DFT results

crystal & system & method & remark & result \\
\hline
amorphous InGaZnO4 of low density (4.75 g/cm³) & O atom (bonded to 2 In and 2 Ga; to 2 In and 1 Ga without the defect; 2.79 Å from the defect) at interstitial H (charge -1; as H on metal; nearest metals Ga at 1.6 Å, In at 2.2 Å, Zn at 3.5 Å, Zn at 3.8 Å and In at 4.0 Å) & r2SCAN & not checked against measurements; a learned potential made the glass; usually not the lowest form at this charge; without the cell's charged background, about 0.2 eV higher per unit of positive charge; with the core hole its sign may differ & initial-state O 1s core-level binding energy shift relative to the O average in the defect-free film 0.24 eV; defect-induced initial-state shift in the O 1s binding energy of the same atom 0.22 eV \\
amorphous oxide of In and Zn in the atomic ratio 1:1 & O atom (neighbours Zn at 1.93 Å (which has 5 O), Zn at 1.98 Å (4 O), Zn at 2.01 Å (4 O), In at 2.25 Å (6 O)), melt-quench model no. 3, without defects & r2SCAN & not checked against measurements; a learned potential made the glass & initial-state O 1s core-level binding energy shift relative to the O average in the defect-free film -0.10 eV \\
amorphous indium gallium zinc oxide with an atomic ratio of In:Ga:Zn = 5:1:6 & O atom (neighbours Zn at 1.95 Å (which has 4 O), Zn at 1.99 Å (4 O), Zn at 2.11 Å (5 O), In at 2.16 Å (6 O); 3.24 Å from the defect) at an O vacancy holding one H (charge +1; as H on metal; the missing O was bonded to 2 In and 2 Zn; nearest metals Zn at 2.2 Å, In at 2.2 Å, Zn at 2.6 Å, Zn at 2.6 Å and In at 2.7 Å) & r2SCAN & not checked against measurements; a learned potential made the glass; without the cell's charged background, about 0.2 eV higher per unit of positive charge; with the core hole its sign may differ & initial-state O 1s core-level binding energy shift relative to the O average in the defect-free film 0.08 eV; defect-induced initial-state shift in the O 1s binding energy of the same atom 0.27 eV \\
amorphous In-Zn oxide (In:Zn = 2:1) & O atom (bonded to 3 In; 2.72 Å from the defect) at an O vacancy holding two H (charge +2; as one H on metal and a hydroxyl; the missing O was bonded to 4 In; nearest metals In at 2.1 Å, In at 2.2 Å, In at 2.7 Å, In at 3.1 Å and In at 3.5 Å) & r2SCAN & not checked against measurements; a learned potential made the glass; without the cell's charged background, about 0.2 eV higher per unit of positive charge; with the core hole its sign may differ & initial-state O 1s core-level binding energy shift relative to the O average in the defect-free film 0.04 eV; defect-induced initial-state shift in the O 1s binding energy of the same atom 0.23 eV \\